With RPA@r²SCAN, we obtain for ordered HfTe0.5Se0.5 in #187 a heat of formation of -0.89 eV atom⁻¹.
With DFT (r2SCAN), we obtain for Sc4SrPbO8 in #162 a conduction-band effective mass of 1.72 m_e.
Calculations on Bi2CaSr2 in #36 (biaxially strained by +2% in the (001) plane) with hybrid DFT (HSE06) yield a theoretical Eg of 0.43 eV.
With DFT (r2SCAN), we obtain for HgAuTa4C2 in #187 a density of states N(E) averaged over approximately EF ± 0.2 eV of 0.384 states/eV per atom.